- Na<sub>3</sub>BiMg<sub>2</sub>O<sub>6</sub> [C2/m]: HSE06 theoretical E<sub>g</sub>^dir 3.81 eV